Computed values

crystal; space group; case; theory; remark; result
ordered Sn0.5Si0.5TiO4; Cmm2, #35; -; DFT-PBE; -; orientationally averaged effective hole mass (harmonic average) 1.865 m₀
Mg8S5Se3; P3m1; -; PBE+D3(BJ); -; orientationally averaged effective hole mass (harmonic average) 0.758 m₀
ordered Hf0.25Zr0.75O2; C2/m, #12; -; DFT (LDA); doubtful; orientationally averaged effective hole mass (harmonic average) 0.701 m₀
BN; P-6m2, #187; +2% (0001) biaxial strain; GFN1-xTB (tight binding); doubtful; orientationally averaged effective hole mass (harmonic average) 1.941 m₀
ScIn3O6; Cm, #8; same cell size and shape as ScGa3O6; PW91; -; orientationally averaged effective hole mass (harmonic average) 1.592 m₀
ordered Hf0.75Zr0.25Se2; -; 2D slab, +3% uniaxial strain along the shortest lattice vector; DFT-PBE; -; "orientationally averaged effective hole mass (harmonic average) 0.179 m₀; E_strain 6.963 meV/atom; uniaxial stress (tension positive) 1.799 N/m"
ordered W0.5Mo0.5Se2; -; 2D slab, same cell size and shape as WMoS4; DFT-PBE; -; orientationally averaged effective hole mass (harmonic average) 0.635 m₀
HfSi5N8; I-4, #82; -; GFN1-xTB (tight binding); doubtful; orientationally averaged effective hole mass (harmonic average) 3.436 m₀